Computed values

* Ga<sub>2</sub>SeS, isolated sheet: DFT (PBE) conduction band minimum below the vacuum level 3.71 eV
* calcium hydride iodide, isolated sheet, keeping the CaHBr lattice: r2SCAN+D3(BJ)-ATM+SOC conduction band minimum below the vacuum level 2.51 eV
* BiSbSeTe<sub>2</sub>, isolated sheet: PBE+D3(BJ) (remark: doubtful) conduction band minimum below the vacuum level 4.33 eV
* tungsten ditelluride, isolated sheet, biaxial strain ε<sub>∥</sub> = -0.5%: DFT (PBE) conduction band minimum below the vacuum level 3.56 eV